Calculated properties

compound; space group; system; method; remark; CBM effective mass [m_0]
monoclinic Sr4SbBr5; C2/m; -; r2SCAN meta-GGA; -; 0.47
monoclinic CaTlBr3; P21/m; 2D sheet, 1L nanosheet; HISS+SOC; doubtful; 1.20
triclinic In3GaSe4Te4; P1; -; HSE06 hybrid DFT; -; 0.22
monoclinic Na2PdZnO4; P2/m; -; HSEsol; -; 0.58
triclinic Mg4Pb4TeS3Se4; P1; -; HSE06 hybrid DFT; -; 0.42
InAl4As2Sb3; Cm; -; r2SCAN meta-GGA; -; 0.27
orthorhombic InAlS3; Cmc21; -; r²SCAN+rVV10; -; 0.35
triclinic LiCN4H2O; P-1; -; r²SCAN+D3(BJ); doubtful; 4.96
cubic Be3HgSe4; P-43m; -; TASK; -; 0.18
orthorhombic Ca3Mg5C16; Fmmm; -; DFT (PBEsol); -; 0.46
K2Sb2STe2Se; P1; -; mBEEF; -; 0.41
orthorhombic Cu2SiSe2S; Cmc21; -; N12; -; 0.17
Ca3HfZr2N6; C2/m; -; vdW-DF3-opt2; doubtful; 0.26
trigonal CsKNaP; P-3m1; -; r²SCAN+D3(BJ); -; 0.20
triclinic PdPtSn2S8; P-1; -; HSE06+D3(BJ); -; 0.56
triclinic CrGe2F6; P-1; -; HSE06 hybrid DFT; -; 0.80